Crystal, Space group, System, Method, Volume [A^3/atom]
CoFe2O4, "Fd-3m, No. 227", under biaxial strain of +1% in the (001) plane, SevenNet-0 (machine-learned potential), 11.3
HgO2Zn, "P3m1, No. 156", -, SevenNet-l3i5 (machine-learned potential), 15.2
MoO6Re, "P4/mmm, No. 123", -2% strain applied along the [100] axis, r2SCAN, 13.1
Ga3N2As, Imm2, -, PBE+D4, 14.6
CaSnHf2O6, P4/mmm, at 2 GPa, PET-OMat-S (machine-learned potential), 13.8
CSeZnZr, "P3m1, No. 156", -, PET-OMAD-S+D3(BJ) (machine-learned potential), 17.4
Ge3N8Si3, "R3, No. 146", under biaxial strain of +1.6% in the (0001) plane, LDA, 10.6
ZrNbCN, P4/mmm, -, PBEsol, 11.4